CH3CH2OH* → CH3CHOH* + H* on Mo(110) precovered with 10.7 O/nm², 1.12 nm² cell; optB88-vdW//rev-vdW-DF2 (remark: the same calculation in rev-vdW-DF2 missed its lab check on clean surfaces' barriers; the layer rearranges into a lower form than its reference; the layer has a lower arrangement that the search missed); E_TS − E(separately adsorbed products): 1.07 eV